DFT results

compound; space group; functional; Fe orbital moment for magnetization along the c axis [μB]; m_orb(Fe) for M ∥ a [μB]
FeNi₁₅Al₄; P4/mmm; r²SCAN with spin–orbit coupling; 0.050; 0.048
Mn3Fe; Cmmm; r²SCAN with spin–orbit coupling; 0.048; 0.046